Simulation summary

Al₃Ga₃Zn (space group P6₃/m) by r²SCAN -> real permittivity ε′ at 633 nm -61, absorptive part ε_2 of the complex permittivity for 633 nm light 8.8
Sc3Cu2Zn4 (space group C2/m) by r²SCAN -> real permittivity ε′ at 633 nm -7.7, absorptive part ε_2 of the complex permittivity for 633 nm light 11
MnLaSrO₄ (space group I4mm) by r2SCAN+U -> real permittivity ε′ at 633 nm 2.9, absorptive part ε_2 of the complex permittivity for 633 nm light 4.0
Ba2PtSi (space group P21/m) by r²SCAN -> real permittivity ε′ at 633 nm 3.0, absorptive part ε_2 of the complex permittivity for 633 nm light 11
AuPd₉Zr₂ (space group P4/mmm) by r²SCAN -> real permittivity ε′ at 633 nm 18, absorptive part ε_2 of the complex permittivity for 633 nm light 39
In₂CuMg₂ (space group Ibam) by r²SCAN -> real permittivity ε′ at 633 nm -31, absorptive part ε_2 of the complex permittivity for 633 nm light 18
CuCr2WO8 (space group Cmmm) by r2SCAN+U -> real permittivity ε′ at 633 nm 5.8, absorptive part ε_2 of the complex permittivity for 633 nm light 4.0
Hf3NiRh2InAl2 (space group Amm2) by r²SCAN -> real permittivity ε′ at 633 nm 5.8, absorptive part ε_2 of the complex permittivity for 633 nm light 22
Cu₂Te₂Se₅ (space group C2/m) by r2SCAN+rVV10 -> real permittivity ε′ at 633 nm 3.6, absorptive part ε_2 of the complex permittivity for 633 nm light 25
CaCoRhSi2 (space group I-4m2) by r²SCAN -> real permittivity ε′ at 633 nm 0.19, absorptive part ε_2 of the complex permittivity for 633 nm light 13
BaSrCu10 (space group Pmmm) by r²SCAN -> real permittivity ε′ at 633 nm -7.3, absorptive part ε_2 of the complex permittivity for 633 nm light 9.7
InNi₄Ca₂As₃ (space group P4̄m2) by r²SCAN -> real permittivity ε′ at 633 nm -4.5, absorptive part ε_2 of the complex permittivity for 633 nm light 12